{"formula": "AlSiCN", "sg": "P3m1, trigonal", "xc": "a learned potential, quasi-harmonic to first order, on a structure that the potential relaxed and DFT didn't", "axial thermal expansivity (1/c)(dc/dT) at 300 K from an ML potential [ppm/K]": 2.6}
{"formula": "cubic antiperovskite AlLa3N", "xc": "a learned potential, quasi-harmonic to first order, on a structure that the potential relaxed and DFT didn't", "axial thermal expansivity (1/c)(dc/dT) at 300 K from an ML potential [ppm/K]": 6.4}